Calculated properties

1. reaction Ru(Me-amd)2(CO)2* → Ru(Me-amd)2(CO)* + CO* on Al-terminated RuAl(100) precovered with 14.9 Al per nm², 1.61 nm² cell, Me-amd: N,N'-dimethylacetamidinate: r2SCAN+rVV10//rev-vdW-DF2 (remark: the same calculation in rev-vdW-DF2 missed its lab check on clean surfaces' barriers; the surface itself rearranges; the saddle has no imaginary mode on a rigid slab; the layer is metastable; an earlier saddle may be higher) activation energy from the adsorbed reactant 0.92 eV
2. gaseous Hdmamp, name: 1-dimethylamino-2-methyl-2-propanol: binary-encounter-Bethe (BEB) theory on G0W0 levels//ωB97X-D3(BJ) (remark: not checked against measurements) energy of the electron-impact ionisation cross-section maximum 76 eV
3. gaseous Ta(NtBu)(NMe2)2, name: (tert-butylimido)bis(dimethylamido)tantalum: G0W0@ωB97X-D3(BJ)//ωB97X-D3(BJ) (remark: not checked against measurements) ionisation energy of occupied level 25, counted from the highest, degenerate levels grouped 25.9 eV, ionisation energy of occupied level 26, counted from the highest, degenerate levels grouped 27.2 eV
4. IrAl (Pm-3m), Fe migration by the vacancy mechanism, on Ir's site, paired with a vacancy of Ir: PBEsol on r2SCAN geometries transition-state iron magnetic moment 0 μB
5. amorphous In-Zn-O with In:Zn = 1:1, O atom (bonded to 2 In and 2 Zn; 3.40 Å from the defect) at an O vacancy holding one H (charge -1; as H on metal; the missing O was bonded to 1 In and 3 Zn; nearest metals Zn at 2.2 Å, Zn at 2.2 Å, Zn at 2.2 Å, In at 2.3 Å and Zn at 2.7 Å): HSE06 on r2SCAN geometries (remark: such values missed their lab check; a learned potential made the glass; it may ionize in a larger cell; metals trap two of the electrons, and in HSE06 such forms are almost never as stable as charge +1) ¹⁷O quadrupolar coupling constant C_Q 3.05 MHz
6. Al(111) (clean), band of the rock of CH3 bonded to N (the highest in wavenumber of 4 such; one mode per cell) at the reacting site after the step SiMe3(NMe2) → SiMe3* + NMe2*, in-plane cell area of 1.1 nm²: r2SCAN+rVV10 (remark: not checked against measurements; the product may have lower forms) IR intensity per cell with the field normal to the surface 3.2 km/mol
7. polar orthorhombic (Pca21) ZrO2 with Ga on 6.25% of the cation sites and compensating vacancies on 1.56% of the O sites, clamped to the polar phase's (111) plane at +3% biaxial strain, in its own lowest orientation, one quasi-random Zr30Ga2O63 cell: r2SCAN+rVV10 (remark: not checked against measurements; the best-oriented polar phase is strongly distorted) smallest pseudocubic lattice constant 5.107 Å, middle pseudocubic lattice parameter 5.123 Å, max(a$_{pc}$, b$_{pc}$, c$_{pc}$) 5.313 Å
8. aqueous [WO$_3$(C$_6$H$_4$NO$_2$)(OH)]²⁻ ion, octahedral, singlet, ligand bound by 1 carboxyl O and 1 ring N; ligand, in any protonation state: picolinate: ωB97M-V/SMD//B3LYP-D4 with 12 explicit outer waters sum of IAO charges on the outer-shell water molecules -0.59 e
9. amorphous mixed oxide of indium, gallium and zinc in the atomic proportions 2:3:1, O atom (bonded to 2 In and 1 Ga; 2.82 Å from the defect) at interstitial H (charge +1; as a hydroxyl; nearest metals Ga at 2.3 Å, In at 2.6 Å, In at 2.7 Å, In at 2.9 Å and In at 2.9 Å): r2SCAN (remark: such values missed their lab check; a learned potential made the glass) ¹⁷O quadrupolar coupling constant C_Q 5.32 MHz, quadrupolar asymmetry parameter η$_Q$ 0.59
10. Hf at the Σ17 (410)[001] symmetric tilt grain boundary in fcc Cu, one solute atom per 0.79 nm²: RPBE (remark: only its sign in r2SCAN was checked against measurements) Δ(2γ_int) per solute atom in the Rice-Wang model, solute in the as-cleaved position (negative = embrittling) 1.41 eV
11. OH-terminated a-InGaZnO$_4$, reconstructed, with 1.7 F/nm² substituted for OH, recoil ejection of F from the surface, T = 0 K, cell area A = 1.16 nm², E$_{recoil}$ = 5.819 eV, outward and ⊥ surface, F bound to 1 surface In, height −0.55 Å relative to the topmost atom, single trajectory: r2SCAN molecular dynamics (remark: the fragment may still share charge with the slab where its flight was stopped; a learned potential made the glass) instantaneous restoring force experienced by F at time 7.16 fs 2.07 eV/Å, instantaneous restoring force experienced by F at time 15.04 fs 2.10 eV/Å, instantaneous restoring force experienced by F at time 22.36 fs 1.70 eV/Å, instantaneous restoring force experienced by F at time 32.86 fs 1.20 eV/Å, instantaneous restoring force experienced by F at time 43.36 fs 0.79 eV/Å, instantaneous restoring force experienced by F at time 55.36 fs 0.45 eV/Å
12. amorphous mixed oxide of indium, gallium and zinc in the atomic proportions 1:1:4, O atom (bonded to 1 Ga and 2 Zn; 3.15 Å from the defect) at an O vacancy holding one H (charge -1; as H on metal; the missing O was bonded to 1 In and 2 Zn; nearest metals Zn at 1.6 Å, Zn at 1.8 Å, In at 1.8 Å, In at 2.8 Å and Zn at 2.8 Å): r2SCAN (remark: not checked against measurements; a learned potential made the glass; metals trap two of the electrons, and in HSE06 such forms are almost never as stable as charge +1; without the cell's charged background, about 0.2 eV higher per unit of positive charge; with the core hole its sign may differ) initial-state ΔBE(O 1s) vs. the O mean in the defect-free film -0.41 eV, change in the atom's initial-state O 1s binding energy on introducing the defect 0.07 eV